At the the study of a defect (r2SCAN, against HSE06's band edges) level, Sb_Ti in Ti4Bi2O11 [C2/c] shows a defect formation energy for a midgap Fermi level, minimized over the allowed atomic chemical potentials of -0.65 eV. At the r2SCAN meta-GGA level, Rh2WTi3 [P-3m1] shows a ΔEf of -0.61 eV/atom. According to r2SCAN meta-GGA, Ti7RhZn8N16 [P1] has a density ρ of 5.13 g/cm³, an E_compound − E_competing phases of 122 meV per atom and an E_coh of 4.80 eV/atom. At the G₀W₀@r2SCAN level, alpha-BaZn2As2 [Pnma] (start: r²SCAN) shows a lowest direct r2SCAN+G0W0 bandgap of 0.88 eV and a lowest direct bandgap relative to the fundamental bandgap (one-shot GW from r2SCAN) of 0.00 eV. At the r2SCANh level, Mo8Ga15BO48 [Fmm2] shows a net magnetization of 0.00 μB per atom. According to r2SCAN+rVV10, TbGeBi [Cmcm] (remark: 4f levels left out) has a computed bandgap of 0.00 eV. According to DFT-LDA, Pt9Zn2Sb [P4/mmm] has an average volume per atom of 14.8 Å3/atom. According to r2SCAN meta-GGA, Ga8RhY2 [P4/mmm] has a ΔEf of -0.59 eV/atom.